crystal	symmetry	system	functional	remark	result
reaction MoH2Cp2* → MoH2(cyclo[CCHCHCHCH])(Cp)* + H* on Mo(321) precovered with 6.6 CO per nm²	-	lateral cell area: 1.67 nm²	optB88-vdW//rev-vdW-DF2	the same calculation in rev-vdW-DF2 missed its lab check on clean surfaces' barriers; an adsorbate's ring lies on the surface, and has nearly left its metal; the barrier may be too low, as DFT didn't follow the whole path; DFT didn't follow the whole path	activation energy (E$_{a}$) relative to the adsorbed reactant state 0.72 eV
Ni(iPr-amd)2 adsorbed on Ni/Si-terminated NiSi(111) precovered with 0.6 iPr-amd per nm²	-	1.54 nm² cell, iPr-amd: N,N'-diisopropylacetamidinate	rev-vdW-DF2	this method missed its lab check on clean surfaces; the surface itself rearranges	adsorption energy, with more negative values meaning stronger binding -2.50 eV
wurtzite AlN	P63mc	Si on Al's site next to a vacancy of Al, charge -2, C1 symmetry, atom: the defect's Si, with 4 N as neighbours	DFT-r2SCAN	-	Einstein wavenumber ν̃_E in the stiffest direction with the remaining atoms held fixed 638 cm^-1; ν̃_E (intermediate-stiffness axis, all other atoms fixed) 526 cm^-1; lowest vibrational wavenumber from the single-atom partial Hessian (all other atoms frozen) 504 cm^-1
α-quartz SiO$_{2}$(0001) with 9.7 geminal silanols per nm²	-	band of the Si-O stretch of OH bonded to Si (mixed with the antisymmetric Si-O stretch of OH bonded to Si; the higher in wavenumber of 2 such; 3 modes per cell) at the reacting site after the step O-H* + HfCl4 → O-HfCl3* + HCl, A$_{cell}$ = 1.4 nm²	r²SCAN+rVV10	such values missed their lab check in r2SCAN+rVV10; the product may have lower forms	harmonic frequency ω of the band's lowest-frequency mode 953 cm^-1; ω$_{harm}$ (highest mode of the band) 970 cm^-1
Si$_{3}$H$_{8}$(a) → SiH$_{3}$SiHSiH$_{3}$(a) + H(a) on Si-terminated Mo$_{3}$Si(110) predosed to a coverage of 14.8 F atoms/nm²	-	lateral cell area: 1.35 nm²	harmonic transition-state theory on rev-vdW-DF2	this method missed its lab check on clean surfaces' barriers; the surface itself rearranges; counts from the reactant's rearranged layer; may include a further rebuilding of the surface	log10(reaction probability per collision from the gas) at 300 °C, site blocking by the layer ignored -11.9
Ni(tmeda)Cl$_{2}$* + Al(CH$_{3}$)$_{3}$* -> Ni(tmeda)Cl* + Al(CH$_{3}$)$_{3}$Cl* on the Al-terminated (10$\bar{1}$1) surface of Ni$_{2}$Al$_{3}$	-	tmeda: tetramethylethylenediamine	RPBE//rev-vdW-DF2	only an estimate, as no saddle converged	activation barrier from reactants adsorbed at infinite separation 0.56 eV
amorphous In-Ga-Zn oxide (In:Ga:Zn = 3:2:1)	-	O atom (bonded to 2 In and 2 Ga; 3.83 Å from the defect) at an O vacancy (charge +2; the missing O was bonded to 1 In and 2 Ga; nearest metals In at 2.2 Å, Ga at 2.4 Å, Ga at 3.2 Å, In at 3.7 Å and Ga at 3.8 Å)	DFT-r2SCAN	not checked against measurements; a learned potential made the glass; without the cell's charged background, about 0.2 eV higher per unit of positive charge; with the core hole its sign may differ	O 1s binding energy shift without final-state effects, relative to the O average in the defect-free film 0.43 eV; O 1s binding energy shift in the initial-state approximation, relative to the same atom without the defect 0.04 eV
Si	-	substitutional Sb neighboring substitutional As (Sb$_{Si}$–As$_{Si}$), net magnetization 1 μB (q = +1), 0 μB (q = 0)	DFT-HSE06	it has rearranged away from the named sites; the pair isn't bound at some charges; one vibration describes it poorly; from an extrapolated curve; such values missed their lab check	Huang–Rhys factor for lattice relaxation after the charge-state change +1 → 0, evaluated in charge state 0 24
a-InGaZnO (In:Ga:Zn = 1:4:1)	-	O atom (bonded to 1 In and 2 Ga; to 1 In, 2 Ga and 1 Zn without the defect; 3.97 Å from the defect) at interstitial H (charge -1; as H on metal; nearest metals Zn at 1.6 Å, Ga at 1.8 Å, Ga at 2.4 Å, Ga at 2.8 Å and Ga at 2.9 Å)	DFT-r2SCAN	not checked against measurements; a learned potential made the glass; usually not the lowest form at this charge; includes a lasting rearrangement of the glass; without the cell's charged background, about 0.2 eV higher per unit of positive charge; with the core hole its sign may differ	O 1s binding energy shift without final-state effects, relative to the O average in the defect-free film 0.44 eV; O 1s binding energy shift in the initial-state approximation, relative to the same atom without the defect -0.58 eV
rhombohedral InGaZnO$_{4}$ (R3m) with Y substituting for 11.1% of the Zn (1.4×10²¹ dopants per cm³)	-	crystalline, Ga and Zn in distinct layers, ordered neutral dopants, lattice constants fixed at pristine r2SCAN values, SOC neglected	LAK on r²SCAN geometries	not checked against measurements	electron–dopant scattering potential (rms matrix element × cell volume) for states 0.73 Å⁻¹ apart and 1.51 eV from the band edge 7 eV Å³
clean W(110) surface after uptake of 14.2 S atoms/nm²	-	removal of one surface atom as WS3(g), A = 0.85 nm² per surface cell	rev-vdW-DF2//r²SCAN+rVV10	not checked against measurements; a rebuilt layer, which a real surface needn't reach; an upper bound	E$_{rem}$, lowest value among the sites found, any ligands sourced from the surface 2.26 eV
hexagonal Ru	P6$_{3}$/mmc, hexagonal	Mn_Ru + N_i defect complex, separated by 1.90 Å, 2 host atoms adjacent to both, 5 Ru around N, 96-site supercell	DFT-r2SCAN	not checked against measurements; the functionals find different magnetic states	binding energy (positive for attraction) 0.556 eV